First-principles data

| Compound | Symmetry | Theory | Remark | ΔE_mix vs. P63 RbAlGeO4 and P63 KAlGeO4 [meV atom⁻¹] |
|---|---|---|---|---|
| KRbAl2Ge2O8 | P3 | MACE-MPA-0 (machine-learned potential) | doubtful: the cell and its end members may not have kept one structure | 1.002 |